DFT results

Formula; System; Functional; Remark; Lattice parameter along the a axis [Å]; b-axis lattice constant [Å]; Length of lattice vector c [Å]; Volume per formula unit [Å³]; Mean bridging-anion bond angle between neighbouring octahedra [deg]
perovskite compound BaZrO3; (001) layer biaxially strained by -1%, I4/mcm space group, pseudocubic a axis no longer than b; r2SCAN+rVV10; not checked against measurements; 4.152; 4.152; 4.222; 72.79; 173.4